Computed values

compound & space group & case & method & result \\
\hline
tetragonal Mg4Rh4PbSi3 & I4mm & - & PBEsol & near-Fermi-level density of states (DOS, window half-width ≈ 0.4 eV) 0.425 states/eV per atom \\
monoclinic In2PAs & C2/m & - & r²SCAN & near-Fermi-level density of states (DOS, window half-width ≈ 0.4 eV) 0.460 states/eV per atom; highest Γ-point phonon frequency of the simulation cell 234.4 1/cm \\
Zr2Co2Ag & C2/m & - & r²SCAN & near-Fermi-level density of states (DOS, window half-width ≈ 0.4 eV) 0.629 states/eV per atom; spin polarization ratio near the Fermi energy 0.72 % \\
Ba6SrCa2Zn3 & Cmm2 & +3% biaxial strain in the (001) plane, other dimensions held & mBEEF & near-Fermi-level density of states (DOS, window half-width ≈ 0.4 eV) 1.173 states/eV per atom \\